Computed values

We ran HSEsol on Ta3Nb4 (I4/mmm) (+1.5% biaxial strain in the (110) plane) and found that its density of states within about 0.2 eV of the Fermi energy is 1.138 states/eV per atom, its E_strain is 3.462 meV atom⁻¹ and its direction-averaged in-plane stress σ_ip (positive for tension) is 2.309 GPa.
When TaW4Nb (Cmm2) is calculated with vdW-DF2, the density of states within about 0.2 eV of the Fermi energy is 0.567 states/eV per atom.
When Ti2Pb (Cmcm) is calculated with DFT-HSE06 (remark: doubtful: it relaxed to a cell whose proportions differ from the given one's by over 8%), the density of states within about 0.2 eV of the Fermi energy is 0.721 states/eV per atom, the G_VRH is 34.99 GPa, the polycrystalline Young's modulus (Hill) is 95.08 GPa, the polycrystalline Poisson's ratio ν (Hill average) is 0.359, the longitudinal sound velocity v_l (polycrystalline) is 4.229 km s⁻¹ and the S-wave velocity of the polycrystalline material is 1.985 km s⁻¹.
We ran PBEsol+SOC on monoclinic W5Ru3 (Pm, No. 6) (with the lattice vectors of W5Mo3) and found that its density of states within about 0.2 eV of the Fermi energy is 0.919 states/eV per atom.
We ran r²SCAN+SOC on full-Heusler ScPd2Sn ([001] axis strained uniaxially by +1%) and found that its density of states within about 0.2 eV of the Fermi energy is 0.448 states/eV per atom and its average band velocity magnitude at E_F is 5.236 10⁵ m/s.
When trigonal Sc2O (P-3m1, No. 164) is calculated with AM05, the density of states within about 0.2 eV of the Fermi energy is 0.878 states/eV per atom and the average band velocity magnitude at E_F is 2.467 10⁵ m/s.
When tetragonal InZn5 (P4/mmm, No. 123) is calculated with DFT-HSE06, the density of states within about 0.2 eV of the Fermi energy is 0.278 states/eV per atom.
When tetragonal CaNiMnGe2 (I-4m2, No. 119) is calculated with DFT-PBEsol, the density of states within about 0.2 eV of the Fermi energy is 0.744 states/eV per atom, the near-E_F spin polarization is -1.58 %, the G_VRH is 45.35 GPa, the polycrystalline Young's modulus (Hill) is 115.0 GPa, the elastic stiffness constant C11 is 135.9 GPa and the elastic stiffness constant C12 is 28.38 GPa.